First-principles data

Cs2SeN2 (space group R-3m) by hybrid DFT (HSE06) → calculated minimum direct band gap 2.336 eV
ScCsGeBr3Cl3 (space group P1), using the RbScGeBr3Cl3 cell parameters by LAK → calculated minimum direct band gap 3.297 eV